formula, symmetry, theory, formation energy [eV per atom]
monoclinic copper titanium oxide (CuTi2O5), "C2/c, #15", r²SCAN+U, -2.62
triclinic Cs2 Cu2 Sb2 Se5, "P-1, #2", r²SCAN+rVV10, -0.66
monoclinic intermetallic Mg2Co3Ga5, "C2/c, #15", r²SCAN, -0.10
Y2NiSn2, C2/m, r²SCAN, -0.75